crystal; symmetry; case; method; remark; result; measured
monoclinic AgCNS; -; (100)-plane biaxial strain: -1.5%; GGA-PBEsol; doubtful: it relaxed to a cell whose proportions differ from the given one's by over 8%; electron band mass 0.71 m_e; -
Ga2MgSe3Te; P1; ordering with P1 symmetry, 42% of pairs unlike; HSE; -; volume per atom 27 Å³ per atom; -
L12 PtFe3; -; ε_[110] = +1.5%, uniaxial; optB88-vdW; -; "avg. Fermi velocity vF 3.024 10⁵ m/s; spin polarisation in the vicinity of the Fermi level -56.71 %; highest spin magnetic moment among all atomic sites 2.702 μ_B"; unstrained PtFe3 (ordered fcc, Pm-3m): ordered moment 2.7 μB (for Fe)
Hg2Zn2Se3S; Pm; -; SevenNet-0 (machine-learned potential); without LO-TO splitting; maximum zone-center phonon frequency (no LO-TO splitting) 261 cm⁻¹; -
SnAgAu2; P4/mmm; -; GGA-PBEsol; -; "a-axis length 3.595 Å; unit-cell parameter c 5.789 Å; density 13.78 g/cc; mean NN distance 2.846 Å"; -
HgScCsF6; P312; -; HSE06+BSE; -; "exciton binding energy (lowest direct state) 2.251 eV; lowest optically allowed excitonic transition energy 3.149 eV; refractive index at 589 nm including excitonic effects 1.598"; -
Mn4Si7; P-4c2; ε_[001] = -0.8%, uniaxial; AM05; -; mh* (harmonic average over directions) 1.832 m_e; -
AuCuRb2I6; I4/mmm; -; HSE; -; "density 4.744 g/cc; mean NN distance 2.900 Å; a-axis length 8.291 Å; unit-cell parameter c 12.15 Å; mean Rb-site bond distance (CN = 12) 4.215 Å"; -